DFT results

Q: What does r2SCAN+rVV10 give for Mg2HgZnPo4 [I-42m]?
A: The bulk modulus B is 37 GPa.

Task: estimate the DFT-r2SCAN result for LaCoSiH [No. 129].
Answer: bulk modulus B 97 GPa